low-density non-crystalline InGaZnO4 (mass density 5.53 g/cm³), hydroxyl's O at interstitial H (charge +1) / LAK ΔSCF on r2SCAN geometries (remark: a learned potential made the glass; without the cell's charged background, about 0.2 eV higher per unit of positive charge; some sites aren't minima in HSE06; some sites include a lasting rearrangement of the glass) / average O 1s binding energy shift of the 3 O atoms coordinated by 3 In, with respect to the O average in the defect-free film: 1.41 eV / O 1s core-level binding energy shift relative to the O average in the defect-free film, averaged over the 4 sites bonded to 1 In and 1 Ga: 1.82 eV / mean O 1s binding energy of the 3 sites bound to 1 In, 1 Ga and 1 Zn minus that of all O atoms in the defect-free film: 1.90 eV
alpha-quartz SiO2 (space group P3_221), C_{Si}–K_{i} pair, charge +1, atom: O with 1 C at 1.43 Å, 1 Si at 1.66 Å and 1 K at 2.39 Å, 1.4 Å from the defect / PBEsol ΔSCF on r2SCAN geometries (remark: such values missed their lab check) / E_B(O 1s) − E_B(O 1s, perfect crystal): 1.28 eV